With PBEsol, we obtain for MgCN2 [I-4m2] a static relative permittivity of 5.6.

Calculations on orthorhombic NbAg3S2Te2 [Cmm2] with PBEsol yield a static relative permittivity of 7.2.